Simulation summary

crystal; symmetry; theory; remark; E_f [eV atom⁻¹]
TaPt2S2Se4; No. 156; rVV10; -; -0.52
Li2HgCl3I; No. 1; DFT (LDA); -; -1.36
CdZn5S4Te2; P3m1; DFT (r2SCAN); -; -0.74
yttrium nickel platinum carbide Y2NiPtC; No. 123; hybrid DFT (HSE06); -; -0.73
YPtAu2; P4/mmm; PET-OMAD-S (machine-learned potential); -; -0.71
magnesium mercury zinc oxide Mg2HgZn2O5; No. 160; DFT (r2SCAN); -; -1.80
Nb2VC3; P4/mmm; DFT (LDA); doubtful: it includes the strain energy of another functional's geometry; -0.53
cesium potassium fluoride CsK2F3; No. 164; DFT (r2SCAN); -; -2.90
Zr3Ti3Mn2CoPd3; No. 35; SevenNet-l3i5 (machine-learned potential); -; -0.49
CaAg3Au2 intermetallic; No. 44; r2SCAN-L; -; -0.30
Mg3La3Sc3CdIn2; Imm2; SG4; -; -0.27
lutetium rhodium hydride LuRhH6; No. 166; DFT-PBEsol; -; -0.41
AlB4N5; No. 119; DFT-PBEsol; -; -1.22
Ag2MgSiS3Se; No. 8; DFT (LDA); -; -0.65
Sr2ZnO2ClBr; No. 107; MS1; -; -2.29
BeCd3Se2Te2; No. 35; LAK; doubtful: it includes the strain energy of another functional's geometry; -0.62
TiCuZnAl intermetallic; No. 216; DFT-PBEsol; -; -0.22
Ti4MoCu3 intermetallic; No. 123; SevenNet-l3i5 (machine-learned potential); -; -0.10
VRe intermetallic; No. 221; DFT-PBEsol; -; -0.36
CuAuIn4; P4/mmm; r2SCAN+rVV10; -; -0.18
sodium lithium molybdenum fluoride Na2LiMoF6; No. 225; r2SCAN+D3(BJ); -; -2.83
MgTiAuCu intermetallic; No. 216; DFT-PBEsol; -; -0.30
Cs2NaAlBrF5; No. 107; DFT (r2SCAN); -; -3.08
potassium indium germanide KInGe; No. 187; DFT (r2SCAN); -; -0.23